Computed values

[PBEsol] Ag-doped (10-11)[1-210] symmetric tilt GB in hcp Ru, one segregated atom for every 0.66 nm² of boundary (remark: the same calculation in r2SCAN missed its lab check): ΔE_seg for the most stable segregation site, bulk Ru substitutional reference (negative = attractive) = -0.29 eV